Simulation summary

## TeO2 (space group P212121), (010) surface, 7.4 Å film
PBEsol results
average nearest-neighbor distance ⟨dNN⟩: 1.891 Å
vertical distance between the film's topmost and bottommost nuclei: 6.748 Å
minimum atomic pair distance r_min: 1.823 Å